Computed values

Ba3Bi2V3O14 [P-1] | r²SCAN | density 5.53 g/cm³ | energy above competing phases 49 meV/atom | cohesive energy 5.47 eV/atom
AgCdF3 [Pnma] | r2SCAN+rVV10 | density 6.37 g/cm³ | energy above competing phases 48 meV/atom | cohesive energy 3.37 eV/atom
rhombohedral La₃BiO₆ [R3̄] | HSE06 | formation energy -2.9 eV per atom
orthorhombic MgGa₂SnN₄ [Pmn2₁] | a calculation of effective masses (r2SCAN on HSE06's structure, without spin-orbit coupling) | holes' distance to the next band at their edge 0.03 eV
cubic Er₂Hf₂O₇ [Fd3̄m] | r²SCAN | volume 13 Å³ per atom
Cu2BeSiS4 [I-42m] | derived from AMSET without the carriers' screening of phonons (r2SCAN's bands fitted to HSE06's, with spin-orbit coupling), and from the phonons' Boltzmann equation (r2SCAN) | peak figure of merit with electrons at 600 K for the lattice scaled from 300 K 0.264
Mg6GaGe2 [Immm] | r2SCAN+rVV10 | net magnetic moment 0.0 μB per atom
hexagonal ScNi₂Ge(101̄3) surface [P6₃/mmc], NSP calculation | r²SCAN | surface energy 1.7 J/m²